{"compound": "monoclinic HfO2", "space_group": "P21/c", "system": "Ba on Hf's site next to interstitial Li, charge 0, spin 1/2, about C1 symmetry, nucleus: Hf with 7 O at 2.02 to 2.22 Å, 2.17 Å from the atom with the most spin", "method": "HSE06 hybrid DFT", "remark": "this charge is never the stable one; the isotropic part lacks core polarization", "A_iso(¹⁷⁷Hf) [MHz]": -10.9, "axial part (A∥ − A_iso)/2 of the ¹⁷⁷Hf hyperfine tensor [MHz]": -0.59}